DFT-r2SCAN predicts that BaTaO3(100) (space group Pm-3m) has a surface energy γ of 1.31 J/m².
DFT-r2SCAN gives YAs(11-22) (space group P-6m2) a VBM depth below vacuum of 4.20 eV.
r2SCAN+rVV10 predicts that Cs2CaGeCl6 (space group Fm-3m) has a formation enthalpy of -2.12 eV per atom.
DFT-PBEsol gives NbRu3RhGa3 (space group R-3m) a volume per atom of 13.9 Å³ per atom.
DFT-r2SCAN predicts that TlLuO2 (space group R-3m) has a formation enthalpy of -2.56 eV per atom.
DFT-HSE06 gives GeSbTe3 (space group R-3) a net magnetic moment μ of 0.00 μB per atom.
strained cells' levels (r2SCAN, without spin-orbit coupling) gives Ag2AuGe5P6 (space group I-42m) (temperature: 900, bands: hse06, carriers: electrons, doping: 19) a CBM deformation potential E_def of 1.8 eV.
r2SCAN+rVV10 predicts that Pd3As2Se4 (space group C2/c) has a volumetric mass density of 6.76 g/cm³, a formation energy with respect to competing phases of 43 meV/atom and a cohesive energy of the solid of 3.69 eV per atom.
DFT-r2SCAN predicts that Hg2Sb2O7 (space group C2/c) has a volume per atom of 12.8 Å³ per atom.
a model fitted to full electron-phonon transport (PBEsol, on bands fitted to HSE06's, with spin-orbit coupling) predicts that cinnabar-type HgSe (space group P3221) has an optimised power factor S²σ for hole doping (directional mean, model calibrated on full matrix elements) of 14 μW/(cm K²).
DFT-r2SCAN gives LiBaIrF6 (space group F-43m) (remark: with a line 98% as strong at 198 cm⁻¹) a position of the strongest Raman peak above 50 cm⁻¹ of 581 cm-1.
DFT-r2SCAN predicts that Sr8Ni7H24 (space group I4/mmm) has a volumetric mass density of 4.73 g/cm³, a formation energy with respect to competing phases of 7 meV/atom, a cohesive energy of the solid of 3.13 eV per atom and an electronic density of states at the Fermi level N(EF) of 0.16 per eV per atom.
a symmetry test for polarity (on r2SCAN+U's structure) predicts that orthoferrite YFeO3 has a theoretical polarization switching field of 0 MV/cm.
HSE06+D3 predicts that MoTe2 (space group R3m) has a calculated Eg of 0.92 eV. When MoTe2 (2H) is measured, the band gap is 1.0 eV (indirect).
strained cells' stresses (r2SCAN+rVV10) gives Ba2ZrTe2Se2 (space group Pbam) (temperature: 900, bands: hse06, carriers: electrons, doping: 19) a longitudinal modulus M passed to AMSET of 69 GPa.
Meep, on r2SCAN with the gap of HSE06 gives LiBa2ReN4 (space group P21/m) a polarization extinction ratio (PER) of the wire grid at 193 nm of 37.7 dB and a transmission of the wire grid at 193 nm of 28 %.
DFT-r2SCAN predicts that RbNb6S8 (space group P-6) has a r2SCAN square-wire resistivity ρ (w = 8 nm, T = 300 K) of 71.5 micro-ohm cm.
r2SCAN+rVV10 gives Hg6CdAs4Br6 (space group Pa-3) a mean effective mass m* of the heavier charge carrier of 2.46 mₑ.
DFT-r2SCAN predicts that RhIr4 (space group R-3m) has a formation enthalpy of -0.01 eV per atom.
DFT-r2SCAN predicts that Li3CuS8 (space group Pc) has a net magnetic moment μ of 0.00 μB per atom.
DFT-r2SCAN predicts that LaBO3 (space group Cc) has an incompressibility of 79 GPa.
DFT-HSE06 gives MnAl3Si2As3Se (space group R3m) a volume per atom of 22.9 Å³ per atom.
DFT-r2SCAN predicts that tetragonal CsN3 (space group I4/mcm) has an incompressibility of 18 GPa. In the lab, it shows a bulk modulus of 18 GPa.
anisotropic Eliashberg theory in r2SCAN predicts that Rb3KBa2Cu2 (space group P3m1) (spin-orbit: if heavy) has an anisotropic Eliashberg Tc (r2SCAN, with any spin-orbit correction) of 0.0 K.
DFT-HSE06 gives Be6Si5O12 (space group I-43m) a calculated Eg^dir of 6.17 eV.
r2SCAN+U predicts that Tl4Cu6O5 (space group P31c) has a volumetric mass density of 8.28 g/cm³ and a formation energy with respect to competing phases of 44 meV/atom.
DFT (LDA) gives FeSe2 (space group Pa-3) a net magnetic moment μ of 0.00 μB per atom.
DFT-HSE06 predicts that příbramite (CuSbSe2) (space group Pnma) has a calculated Eg of 0.88 eV. Experimentally, it has a band gap of 1.09 eV.
r2SCAN with the coupling to phonons gives RbCrN2 (space group Fd-3m) (spin-orbit: if heavy) a γ (r2SCAN, with SOC correction if any) of 5.82 mJ/(mol K²).
DFT-r2SCAN predicts that the (11-20) surface of Ta5N6 (space group P63/mcm) has a surface energy γ of 2.34 J/m².
DFT-HSE06 gives ScTiO2(BO3) (space group Cc) a formation enthalpy of -3.15 eV per atom.
Boltzmann transport with scattering in proportion to the density of states (r2SCAN's bands fitted to HSE06's, with spin-orbit coupling) gives BiGeTe3 (space group Cmc21) (temperature: 900, bands: hse06, doping: 20) a Seebeck coefficient at 900 K and an electron concentration of 10²⁰ cm⁻³ with a scattering rate proportional to the density of states of 20 μV/K and a p-type Seebeck coefficient S (10²⁰ cm⁻³, 900 K, DOS-proportional scattering) of 53 μV/K.